Simulation summary

With r2SCAN+rVV10, we obtain for Fr2HF (space group I41/amd) a mean Bader effective charge QB of Fr of 0.83 e, a mean Bader effective charge QB of H of -0.75 e and a mean Bader effective charge QB of F of -0.90 e.

With r2SCAN meta-GGA, we obtain for Ca₃Cu₂Zn₇ (space group R3̄m, No. 166) an optical dielectric constant (real part, 633 nm) of -19 and an imaginary dielectric function ε2(633 nm) of 9.8.

With r2SCAN+rVV10, we obtain for Rb₂PbUTe₄ (space group P2/m, No. 10) a calculated bandgap energy of 0.52 eV.

With r2SCAN meta-GGA, we obtain for SrCa₅Ag₆ (space group P2/m, No. 10) a Drude plasma energy ħΩ_p of 5.50 eV, a square root of the mean-square Fermi velocity of 6.26 ×10⁵ m/s, a resistivity–mean free path product (ρλ) of 11.2 ×10⁻¹⁶ Ω m², an ωp,min of 5.41 eV, a maximum Drude plasma frequency of 5.57 eV and a ρλ product along the best axis of 11.1 ×10⁻¹⁶ Ω m².